DFT results

Compound; Symmetry; System; Theory; Median mean free path Λ of thermal energy carriers [nm]; Median group velocity v_g of the heat carriers [km s⁻¹]; Median lifetime of the phonons responsible for heat conduction [ps]
AlRuCoTi; F-43m, #216; temp. 600 K; DFT-r2SCAN; 22; 3.5; 7.2